First-principles data

Q: What does DFT-r2SCAN give for NiAl (Pm-3m) (under a constant hydrostatic tension of 2 GPa, in tension along [100], other stresses relaxed, stress and strain counted from the hydrostatic state) (remark: past the first instability in r2SCAN)?
A: The interatomic distance for the most elongated Ni–Ni neighbor pair under 55% tensile strain is 4.451 Å, the interatomic distance for the most elongated Ni–Ni neighbor pair under 57.5% tensile strain is 4.522 Å, the interatomic distance for the most elongated Ni–Ni neighbor pair under 60% tensile strain is 4.594 Å, the interatomic distance for the most elongated Ni–Ni neighbor pair under 62.5% tensile strain is 4.666 Å, the interatomic distance for the most elongated Ni–Ni neighbor pair under 65% tensile strain is 4.738 Å and the interatomic distance for the most elongated Ni–Ni neighbor pair under 67.5% tensile strain is 4.810 Å.